Simulation summary

hexagonal Hf (space group #194), Clᵢ defect, under 1 bar of Cl2, if no compound forms; r2SCAN meta-GGA (remark: not checked against measurements; beyond the dilute limit, so only a formal value); log10 of the equilibrium concentration of dissolved Cl in atoms per host atom at 100 °C: 5.1; log10 of the equilibrium concentration of dissolved Cl in atoms per host atom at 400 °C: 0.7; log10 of the equilibrium concentration of dissolved Cl in atoms per host atom at 800 °C: -1.4
hexagonal Ta₂AlC (space group #194), Clᵢ defect, under 1 bar of Cl2, if no compound forms; r2SCAN+rVV10 on rescaled r2SCAN geometries (remark: not checked against measurements); log10 of the equilibrium concentration of dissolved Cl in atoms per host atom at 100 °C: -32.3; log10 of the equilibrium concentration of dissolved Cl in atoms per host atom at 400 °C: -20.2; log10 of the equilibrium concentration of dissolved Cl in atoms per host atom at 800 °C: -14.6